Calculated properties

- CuO2 [Cmcm], at 20 GPa: r²SCAN+D3(BJ) calculated band gap E_g 0.0 eV
- GeSiO4 [Pmmm]: HSE06@PBE calculated band gap E_g 4.5 eV
- Ta2HfSi6 [C222], on the lattice of Ta2VSi6: LAK calculated band gap E_g 0.0 eV
- CdHgSr₄Ge₂ [R-3m], at 2 GPa: GGA-PBEsol calculated band gap E_g 0.0 eV
- ScTlTe₂ [R-3m]: WC (remark: doubtful: the gap is so narrow that the bands may be crossed or inverted) calculated band gap E_g 0.0 eV
- AgSbS₂ [R3m]: PBEsol+U calculated band gap E_g 0.3 eV [experimental value: AgSbS2 (phase not stated): band gap 1.73 eV]
- NbLi₂SbO₆ [R3], R3 order with 77% unlike pairs: r2SCAN meta-GGA calculated band gap E_g 3.4 eV
- defect chalcopyrite Ga₂HgTe₄ [I-4]: GGA-PBE calculated band gap E_g 0.8 eV